According to PBE, α-quartz SiO2 (P3221) (+1.2% biaxial strain in the (10-10) plane) has an E(ε) − E(0) of 0.864 meV per atom and a mean biaxial stress (tension positive) of 1.065 GPa.